First-principles data

Q: What does r²SCAN give for a small hole polaron in copper beryllium gallium selenide CuBeGaSe3 (Cm) (remark: no self-trapped carrier was found)?
A: The self-trapping energy is 0.00 eV.

Task: estimate the r2SCAN+rVV10 result for a self-localized electron in ordered Hg0.25Cd0.75Se (P-43m) (remark: no self-trapped carrier was found).
Answer: self-trapping energy 0.00 eV

Task: estimate the r2SCAN+rVV10 result for a small hole polaron in ordered MoSe1.5S0.5 (P3m1) (remark: no self-trapped carrier was found).
Answer: self-trapping energy 0.00 eV

Task: estimate the r2SCAN+rVV10 result for a small hole polaron in C16H14N4O6 (P2_1/c).
Answer: self-trapping energy 0.54 eV, level position above the VBM 1.12 eV, lattice deformation energy 0.58 eV and migration barrier 0.54 eV

Task: estimate the r2SCAN+rVV10 result for a small hole polaron in barium yttrium aluminum selenide Ba2YAlSe5 (P-1).
Answer: self-trapping energy 0.04 eV, level position above the VBM 0.55 eV and lattice deformation energy 0.51 eV

Task: estimate the r²SCAN result for a small hole polaron in ClF6Na3Sn2 (R-3c).
Answer: self-trapping energy 1.35 eV, level position above the VBM 3.23 eV, lattice deformation energy 1.88 eV and migration barrier 0.49 eV

Task: estimate the r²SCAN result for a self-trapped hole in Cu3VSe4 (P-43m) (remark: no self-trapped carrier was found).
Answer: self-trapping energy 0.00 eV

Q: What does r2SCAN+rVV10 give for a small hole polaron in strontium terbium aluminum selenide Sr2TbAlSe5 (Cmc2_1) (remark: no self-trapped carrier was found)?
A: The self-trapping energy is 0.00 eV.